First-principles data

## monoclinic Cu₂GeHgSeTe₃ (Cm, #8)
HSE06 results
calculated energy gap: 0.29 eV

## hexagonal Ba-Cu-Al compound BaCu₂Al₃ (112̄0) surface (P6/mmm, #191)
r²SCAN+rVV10 results
γ_surf: 1.03 J/m2

## rhombohedral calcium tin telluride (CaSn₄Te₅) (R3̄m, #166)
r²SCAN+rVV10 results
bulk modulus B: 46 GPa

## tetragonal praseodymium protactinium oxide (PrPaO₄) (I4₁/amd, #141)
r2SCAN results
enthalpy of formation: -3.90 eV atom⁻¹

## Bi2MoO6 (Aea2), (111) surface
r2SCAN results
γ_surf: 0.58 J/m2

## orthorhombic osmium selenide (OsSe₂) (Pnnm, #58), interstitial H
the study of a defect (r²SCAN, against HSE06's band edges) results
defect formation energy E_f (EF at midgap, most favorable chemical potentials): 1.42 eV

## C38-type AlGeMn
r2SCAN results
elongation ratio of the Wulff shape: 1.09
flatness of the crystal's equilibrium form: 1
surface area fraction of the dominant form on the equilibrium crystal shape: 50 %
Wulff-averaged surface energy: 1.256 J/m2
formation energy of a 5 nm nanoparticle: -0.047 eV atom⁻¹
sphericity of the Wulff shape: 0.94

## wolframite InTaO4 (P2/c)
r2SCAN results
volumetric mass density: 8.22 g/cm^3
E_hull (compound itself excluded from the hull): -59 meV/atom
E_coh: 6.22 eV atom⁻¹

## rhombohedral scandium iridium oxide (Sc₆IrO₁₂) (R3̄, #148), neutral O monovacancy
r2SCAN results
change in total cell magnetization due to one vacancy: 1.93 μB

## Li3OCl (Pm-3m)
HSE06 results
calculated energy gap: 6.44 eV

## monoclinic Al₁₅SbSe₈Si₈ (C2, #5), temperature: 300, carriers: holes, doping: 19
r2SCAN results
AMSET hole mobility along the second-best axis at room temperature: 24 cm²/Vs
fraction of hole scattering due to polar phonons in the pure crystal at room temperature: 81 %
intrinsic hole–polar-phonon scattering rate at room temperature: 37.7 per ps
hole mobility at p = 10¹⁹ cm⁻³ and 300 K (AMSET): 29 cm²/Vs
AMSET electrical conductivity at room temperature for a hole concentration of 10¹⁹ cm⁻³: 47 S/cm
maximum p-type power factor along the best axis at room temperature from AMSET: 15.3 μW/(cm K²)

## Li4CdO3 (R-3m), start: r²SCAN
GW (G₀W₀@r²SCAN) results
calculated energy gap: 4.85 eV

## SbSeS5 (P1)
HSE06 results
calculated energy gap: 2.38 eV

## NiAl15W8O48 (C2)
HSE06 results
volumetric mass density: 6.73 g/cm^3
E_hull (compound itself excluded from the hull): 81 meV/atom

## LiBSe2 (I-42d), (211) surface
r2SCAN results
γ_surf: 0.37 J/m2

## trigonal platinum tungsten oxide (Pt₁₇WO₃₆) (P3̄m1, #164)
optB86b-vdW results
volumetric mass density: 10.59 g/cm^3
E_hull (compound itself excluded from the hull): 118 meV/atom